Computed values

compound; symmetry; system; theory; result
NaZnSb; P4/nmm; (100) surface, 4.4 Å film; PBEsol; ionization potential (IP) 3.33 eV
silicon-I; -; (111) surface, slab thickness 12.6 Å, H-passivated; PET-OMAD-S (machine-learned potential); surface formation energy with respect to the bulk and H2 molecules 0.117 J/m²
TaNbAsP; Imm2; (100) surface, 8.4 Å film; PBE; vacuum work function 4.80 eV
ZrNiGe2 (zirconium nickel germanide); Pmn2_1, orthorhombic; -; rSCAN; calculated band gap 0.00 eV
Zr2TiN3 (zirconium titanium nitride); P-3m1, trigonal; (10-10) surface, 8.2 Å thick film; PBEsol; surface formation energy 2.93 J/m²
Y3Sc2InN6; Pm; -; HSEsol; "calculated largest energy gap near the Fermi level 1.516 eV; calculated HOMO-LUMO energy gap ΔEHL 1.516 eV"
ScCu2AlO4 (scandium copper aluminum oxide); P-3m1, trigonal; neutral O monovacancy (VO) (next to 1 Cu and 3 Sc), 32-atom host supercell, chemical potentials taken from the elemental phases; MACE-MPA-0 (machine-learned potential); formation energy E_f 5.84 eV
SnMgO2 (tin magnesium oxide); Aem2, orthorhombic; nanosheet, 2L; rVV10; ionization potential (IP) 5.08 eV